According to transition-state theory on rev-vdW-DF2//r²SCAN+rVV10 (no better than guessing on published processes), the initial uptake of tricarbonyl(trimethylenemethane)ruthenium with no inhibitor on bare Ru(0001) versus amorphous Al2O3 with 7.2 OH per nm² (precursor at 10 Pa) (remark: this method missed its lab check on sticking probabilities; first steps on ideal surfaces, not a film's selectivity; one patch of a glass that a learned potential made; the limits are for a further step that takes 1 s or no time; the slab has a lower form; this approach missed its lab check on selectivity; uptake on Ru(0001) may be too high) has a lower limit of log10 r_uptake(Ru(0001)) − log10 r_uptake(Al2O3) at 150 °C of 9.8, a lower limit of log10 r_uptake(Ru(0001)) − log10 r_uptake(Al2O3) at 250 °C of 9.0, a lower limit of log10 r_uptake(Ru(0001)) − log10 r_uptake(Al2O3) at 350 °C of 8.5, an upper bound on log10 of the uptake-rate ratio, Ru(0001) to Al2O3, at 150 °C of 13.6, an upper bound on log10 of the uptake-rate ratio, Ru(0001) to Al2O3, at 250 °C of 12.2 and an upper bound on log10 of the uptake-rate ratio, Ru(0001) to Al2O3, at 350 °C of 12.0.